Calculated properties

Calculations on Cu<sub>2</sub>FeSiSe<sub>4</sub> (space group Fmm2) with r2SCAN yield a net magnetization of 0.00 μB per atom.

Calculations on BaNiBiO<sub>6</sub> (space group P312) with r²SCAN+rVV10 yield a net magnetization of 0.11 μB per atom.

Calculations on Ni<sub>2</sub>AgAu (space group P2/m) with r²SCAN+SOC yield a net magnetization of 0.29 μB per atom.

With TPSS, we obtain for Bi3FeO (space group Pm-3m) (on the lattice of Bi3GaO) a net magnetization of 0.49 μB per atom.

Calculations on MnFeZnAl<sub>3</sub> (space group I4/mmm) with HSE06 (remark: doubtful: it relaxed to a cell whose proportions differ from the given one's by over 8%) yield a net magnetization of 0.99 μB per atom.

Calculations on FeCo<sub>2</sub>GaC (space group P4/mmm) with r2SCAN yield a net magnetization of 0.80 μB per atom.

Calculations on Mn<sub>2</sub>PtGe (space group P4/mmm) (-1.2% [100] uniaxial strain) with HSE06 yield a net magnetization of 2.14 μB per atom.

Calculations on Cs2KMoBrF5 (space group I4mm) (-3% biaxial strain in the (001) plane) with PBEsol+SOC yield a net magnetization of 0.30 μB per atom.

Calculations on EuCuGe<sub>3</sub> (space group I4mm) with HSE12s yield a net magnetization of 1.40 μB per atom.

Calculations on Ba<sub>2</sub>CrNbS<sub>4</sub>O<sub>2</sub> (space group I4/mmm) with r²SCAN+SOC (remark: not the ground state) yield a net magnetization of 0.30 μB per atom.

As measured, PdNiF6 (R-3) has a saturation moment per atom of 0.177 μB (LiSbF6 type, 4.2 K, magnetization vs 1/H). With PBEsol+SOC, we obtain for PdNiF<sub>6</sub> (space group R-3) a net magnetization of 0.25 μB per atom.

With r2SCAN, we obtain for MoFe<sub>2</sub>ScN (space group P4/mmm) a net magnetization of 0.00 μB per atom.

Calculations on Hf2ScMn3Ge3 (space group Amm2) with PBEsol yield a net magnetization of 0.67 μB per atom.

With TPSS, we obtain for Sc2MnFeAu8 (space group I4/mmm) a net magnetization of 0.62 μB per atom.

Calculations on BaMn<sub>2</sub>Bi<sub>2</sub>O (space group P4/mmm) with PBEsol yield a net magnetization of 0.00 μB per atom.

Calculations on SrCe<sub>3</sub>Hg<sub>4</sub> (space group Im-3m) with HSE06 yield a net magnetization of 0.45 μB per atom.

Calculations on VZn3 (space group Cmcm) with r²SCAN+D3(BJ)-ATM yield a net magnetization of 0.28 μB per atom.

Calculations on LaCo<sub>2</sub>Ga<sub>2</sub>B (space group P4/mmm) with OFR2 yield a net magnetization of 0.27 μB per atom.

With AM05, we obtain for MnIn<sub>2</sub> (space group P4/mmm) a net magnetization of 0.95 μB per atom.

Calculations on D03 Fe3Ga (space group Fm-3m) (+6.75% shear strain between [001] and [110]) with r2SCAN yield a net magnetization of 1.90 μB per atom.

Calculations on BaCo<sub>2</sub>F<sub>6</sub> (space group P-31m) (+2.4% [11-20] uniaxial strain) with r²SCAN0 yield a net magnetization of 0.67 μB per atom.

With HISS, we obtain for WRu<sub>2</sub>Ni (space group I4/mmm) (keeping the WCo<sub>2</sub>Ni lattice) a net magnetization of 0.39 μB per atom.

With r²SCAN+rVV10, we obtain for MnRu<sub>2</sub>Sb (space group Fm-3m) a net magnetization of 1.02 μB per atom.

Calculations on MoRhNi (space group P6<sub>3</sub>/mmc) (keeping the TaRhNi lattice) with TASK yield a net magnetization of 0.37 μB per atom.

Calculations on TaCuCo<sub>4</sub> (space group F-43m) with LDA yield a net magnetization of 0.40 μB per atom.

Calculations on RhCu (space group Pm-3m) with HSE06 yield a net magnetization of 0.62 μB per atom.

With r²SCAN+rVV10, we obtain for WVS3Se (space group P3m1) a net magnetization of 0.15 μB per atom.

With AM05, we obtain for Fe<sub>2</sub>Cu<sub>3</sub> (space group I4/mmm) a net magnetization of 1.06 μB per atom.

With AM05, we obtain for V<sub>2</sub>Co<sub>3</sub> (space group I4/mmm) (under 4 GPa pressure) a net magnetization of 0.35 μB per atom.

Calculations on CoB<sub>2</sub>O<sub>4</sub> (space group C2/c) with PBEsol (remark: not the ground state) yield a net magnetization of 0.43 μB per atom.

Calculations on CrCo<sub>5</sub> (space group Cmmm) with r2SCAN yield a net magnetization of 1.78 μB per atom.

Calculations on Mo<sub>3</sub>Mn<sub>3</sub>Ir<sub>3</sub>Si<sub>2</sub>Ge (space group Imm2) with vdW-DF-C09 yield a net magnetization of 0.55 μB per atom.